Within DFT-r2SCAN, Pb3Nb4O13 in R3m (remark: with most of the surface rearranged) is found to have an elongation of the equilibrium shape of 1.
tetragonal LaC2 in I4/mmm was studied in DFT-r2SCAN, where its elongation of the equilibrium shape equals 1.38, its flatness of the equilibrium shape equals 1, its share of the equilibrium shape on its main form of face equals 73 %, its mean surface energy of the equilibrium shape equals 0.73 J/m² and its formation energy of a 5 nm particle equals -0.205 eV per atom.
Within r²SCAN+rVV10, BaLa5Te8 in I-4 is found to have an elongation of the equilibrium shape of 1.01, a flatness of the equilibrium shape of 1, a mean surface energy of the equilibrium shape of 0.65 J/m², a formation energy of a 5 nm particle of -1.744 eV per atom, a sphericity of the equilibrium shape of 0.97 and a share of the equilibrium shape on {001} of 4.9 %.
MnNi2 in I41/amd was studied in DFT-r2SCAN, where its elongation of the equilibrium shape equals 1, its flatness of the equilibrium shape equals 1.04, its mean surface energy of the equilibrium shape equals 2.205 J/m², its formation energy of a 5 nm particle equals 0.006 eV per atom and its sphericity of the equilibrium shape equals 0.96.
Within r²SCAN+rVV10, CdTi6N4 in Cmcm is found to have an elongation of the equilibrium shape of 1.04, a flatness of the equilibrium shape of 1.009, a mean surface energy of the equilibrium shape of 1.99 J/m², a formation energy of a 5 nm particle of -1.287 eV per atom and a sphericity of the equilibrium shape of 0.88.
Within r²SCAN+rVV10, Sc3ZnO in Pm-3m is found to have an elongation of the equilibrium shape of 1, a flatness of the equilibrium shape of 1, a share of the equilibrium shape on its main form of face of 45 %, a mean surface energy of the equilibrium shape of 1.69 J/m², a formation energy of a 5 nm particle of -1.329 eV per atom and a sphericity of the equilibrium shape of 0.96.
MgSn(AsO4)2 in C2/m was studied in DFT-r2SCAN (remark: with most of the surface rearranged), where its elongation of the equilibrium shape equals 1.08, its flatness of the equilibrium shape equals 1.66, its share of the equilibrium shape on its main form of face equals 42 %, its mean surface energy of the equilibrium shape equals 0.82 J/m², its formation energy of a 5 nm particle equals -1.676 eV per atom and its sphericity of the equilibrium shape equals 0.855.
Sc2TeS in R3m was studied in DFT-r2SCAN, where its elongation of the equilibrium shape equals 1, its flatness of the equilibrium shape equals 1.044, its mean surface energy of the equilibrium shape equals 0.75 J/m², its formation energy of a 5 nm particle equals -1.585 eV per atom and its sphericity of the equilibrium shape equals 0.90.
Mn2GeO4 in Imma was studied in DFT-r2SCAN, where its elongation of the equilibrium shape equals 1.1, its flatness of the equilibrium shape equals 1.05, its share of the equilibrium shape on its main form of face equals 47 % and its formation energy of a 5 nm particle equals -1.826 eV per atom.
Within DFT-r2SCAN, Hf3Ge in Pm-3m is found to have an elongation of the equilibrium shape of 1, a flatness of the equilibrium shape of 1, a share of the equilibrium shape on its main form of face of 48 %, a mean surface energy of the equilibrium shape of 1.719 J/m², a formation energy of a 5 nm particle of -0.007 eV per atom and a sphericity of the equilibrium shape of 0.95.
La2NiS in Cmcm was studied in r²SCAN+rVV10, where its elongation of the equilibrium shape equals 1.07, its flatness of the equilibrium shape equals 1.19, its share of the equilibrium shape on its main form of face equals 49 %, its mean surface energy of the equilibrium shape equals 0.908 J/m², its formation energy of a 5 nm particle equals -1.117 eV per atom and its sphericity of the equilibrium shape equals 0.87.
Within DFT-r2SCAN, Li2Ni2N in P4/mmm is found to have an elongation of the equilibrium shape of 1, a flatness of the equilibrium shape of 1.15, a share of the equilibrium shape on its main form of face of 39 %, a mean surface energy of the equilibrium shape of 1.13 J/m² and a formation energy of a 5 nm particle of -0.172 eV per atom.
Within r²SCAN+rVV10, ThPtGa3 in I4mm is found to have an elongation of the equilibrium shape of 1.18, a flatness of the equilibrium shape of 1, a mean surface energy of the equilibrium shape of 1.54 J/m², a formation energy of a 5 nm particle of -0.629 eV per atom, a sphericity of the equilibrium shape of 0.94 and a share of the equilibrium shape on {001} of 2 %.
Within DFT-r2SCAN, η-carbide Nb3Cr3C is found to have an elongation of the equilibrium shape of 1, a flatness of the equilibrium shape of 1, a mean surface energy of the equilibrium shape of 3.00 J/m², a formation energy of a 5 nm particle of 0.203 eV per atom and a sphericity of the equilibrium shape of 0.96.
Within DFT-r2SCAN, V5Si2B in I4/mcm is found to have an elongation of the equilibrium shape of 1, a flatness of the equilibrium shape of 1.11, a mean surface energy of the equilibrium shape of 2.71 J/m², a formation energy of a 5 nm particle of -0.381 eV per atom, a sphericity of the equilibrium shape of 0.97 and a share of the equilibrium shape on {001} of 8.3 %.
MnNi5 in Cmmm was studied in DFT-r2SCAN, where its elongation of the equilibrium shape equals 1.02, its flatness of the equilibrium shape equals 1.01, its mean surface energy of the equilibrium shape equals 2.28 J/m², its formation energy of a 5 nm particle equals 0.072 eV per atom and its sphericity of the equilibrium shape equals 0.94.